{"formula": "(111)-oriented bixbyite In2O3 with a bare surface", "case": "surface In atom (bonded to 5 O, and to F of the adsorbate; 1.0 Å below the adsorbate-free surface's top heavy atom; one of 2 alike) beside intact adsorbed MoF6, adsorption density 0.56 nm⁻²", "xc": "PBEsol ΔSCF on r2SCAN+rVV10 geometries", "remark": "its lab check passed, but had no case like this; partly dissociated, with a bond stretched by over 18%; its calibration, in a metal, may not carry over; at best metastable, as a reacted form is lower; a bond of the surface opens", "In 3d5/2 binding energy (referenced to the vacuum level of the adsorbate-free surface, calibrated to one measured line) [eV]": 449.42}
{"formula": "clean InP(110)", "case": "surface In atom (bonded to 3 P, and to Cl of the adsorbate; 0.3 Å below the adsorbate-free surface's top heavy atom) beside reacted SiCl4 (split into Cl3Si (on P) and Cl (on In)), adsorption density 0.68 nm⁻²", "xc": "r2SCAN ΔSCF on r2SCAN+rVV10 geometries", "remark": "its lab check passed, but had no case like this; its calibration, in a metal, may not carry over; other products may be lower", "In 3d5/2 binding energy (referenced to the vacuum level of the adsorbate-free surface, calibrated to one measured line) [eV]": 449.30}
{"formula": "clean InAs(110)", "case": "surface In atom (bonded to 3 As, and to O of the adsorbate; 0.2 Å below the adsorbate-free surface's top heavy atom) beside the adsorbed product of the step H2O → OH* + H* (H2O dissociates at a bond to H), adsorption density 0.64 nm⁻²", "xc": "r2SCAN ΔSCF on r2SCAN+rVV10 geometries", "remark": "its lab check passed, but had no case like this; its calibration, in a metal, may not carry over; the product may have lower forms", "In 3d5/2 binding energy (referenced to the vacuum level of the adsorbate-free surface, calibrated to one measured line) [eV]": 448.75}
{"formula": "bare Cu(111)", "case": "In atom (bonded to 3 C, and to 3 Cu of the surface) of intact adsorbed (3-dimethylaminopropyl)dimethylindium, coverage 1.14 per nm²", "xc": "r2SCAN ΔSCF on r2SCAN+rVV10 geometries", "remark": "its lab check passed, but had no case like this; partly dissociated, with a bond stretched by over 18%; its calibration, in a metal, may not carry over; at best metastable, as a reacted form is lower", "In 3d5/2 core-level binding energy relative to E_F (calibrated against one experimental peak) [eV]": 443.07}